DFT results

Formula, Space group, Functional, Result
ordered Ta₁.₅Nb₀.₅Ni, "Amm2, no. 38", r2SCAN, average distance from Nb to its 12 nearest neighbors 2.843 angstrom
ordered Ta₀.₅Nb₀.₅Au₄, "Cmmm, no. 65", r2SCAN, average distance from Nb to its 12 nearest neighbors 2.884 angstrom
Pt₃Ru₆Nb₂Ta, "C2/m, no. 12", r2SCAN, average distance from Nb to its 12 nearest neighbors 2.754 angstrom; average distance from Ta to its 12 nearest neighbors 2.753 angstrom